{"formula": "bare, unpassivated (110) RuAl", "case": "surface Ru atom (bonded to H, 6 Al and 4 Ru; level with the adsorbate-free surface's top heavy atom) beside reacted HCl (split into Cl (on Al and Ru) and H (on Ru)), coverage 1.00 × 10¹⁴ cm⁻²", "xc": "r²SCAN ΔSCF on r²SCAN+rVV10 geometries", "remark": "its lab check passed, but had no case like this; other products may be lower", "XPS chemical shift of Ru 3d5/2 from the substrate component [eV]": -0.07, "initial-state part of BE(Ru 3d5/2) − BE(substrate Ru 3d5/2) [eV]": 0.04, "final-state contribution to the Ru 3d5/2 core-level shift relative to the substrate peak [eV]": -0.11}